Computed values

1 ML H(fcc)/Ru(0001), surface Ru atom (bonded to 4 H and 9 Ru, and to Si of the adsorbate; 0.3 Å above the adsorbate-free surface's top heavy atom; one of 2 alike) beside intact adsorbed SiH2(NHtBu)2, coverage 0.63 per nm² by RPBE ΔSCF on r2SCAN+rVV10 geometries (remark: its lab check passed, but had no case like this; at best metastable, as a reacted form is lower) → core-level Ru 3d5/2 binding energy (from the Fermi level, calibrated to one measured line) 279.95 eV, core-level Ru 3d5/2 binding-energy shift (relative to the substrate's own line) -0.05 eV